First-principles data

compound & method & remark & activation barrier from the adsorbed reactant [eV] & energy of the transition state relative to the gas-phase reactant [eV] \\
\hline
the reaction CH3NH2* → CH3NH* + H* on Mo(321) & optB88-vdW//rev-vdW-DF2 & the same calculation in rev-vdW-DF2 missed its lab check & 0.68 & -0.70 \\